First-principles data

At the r2SCAN+rVV10 level, orthorhombic CsAsS$_3$ in No. 64 shows a volume per atom of 30.7 Å³ per atom.

According to HSE06 hybrid DFT, orthorhombic Mg$_3$Cr$_2$F$_{12}$ in No. 18 has a calculated electronic band gap of 5.07 eV.

At the r2SCAN meta-GGA level, MoNi20Zn2B6 in Imm2 shows a heat of formation of -0.23 eV atom⁻¹.

At the r2SCAN+U level, Y5V2O12 in P-1 shows a density of 5.07 g/cm^3 and an E$_{compound}$ − E$_{competing}$ phases of 10 meV/atom.

According to r2SCAN, without spin-orbit coupling, averaged at 300 K, over all directions, alpha-tetraarsenic tetrasulfide has an avg. m$_h$* of 1.38 m0.

At the derived from HSE06, and from the study of a defect (r2SCAN+rVV10, against HSE06's band edges) level, a potassium dopant on a barium site in rhombohedral Ba$_8$La$_6$H$_{32}$Se in No. 148 shows an energy distance of the dopant acceptor level from the valence or conduction band edge, whichever is closer of 1.50 eV.

According to r2SCAN meta-GGA, triclinic Zr$_2$Fe$_3$Ni in No. 1 has an average formation energy E$_f$ for a vacancy set of 1.86 eV.

According to HSE06 hybrid DFT, hexagonal Cu$_3$Sc$_2$AlO$_6$ in No. 193 has a calculated E$_g$^dir of 3.77 eV.

At the r2SCAN (on a learned potential's structures, which DFT didn't relax again where its forces were small, with any size correction from that potential's own relaxations) level, rhombohedral cadmium titanate in No. 161 (ion: O, by: vacancy, directions: 3) shows an activation barrier for oxygen vacancy migration in three dimensions of 0.40 eV.

At the r2SCAN+rVV10 level, monoclinic ordered AgAlSe$_{0.5}$S$_{1.5}$ in No. 5 shows a heat of formation of -0.85 eV atom⁻¹.

According to r2SCAN meta-GGA, tetragonal Co$_5$Rh$_6$Si in No. 123 (non-spin-polarized) has a volume per atom of 12.1 Å³ per atom.

According to r2SCAN meta-GGA, PbSO3F4 in P213 has a density of 4.50 g/cm^3, an E$_{compound}$ − E$_{competing}$ phases of 168 meV/atom and a cohesive energy (E$_{coh}$) of 3.58 eV atom⁻¹.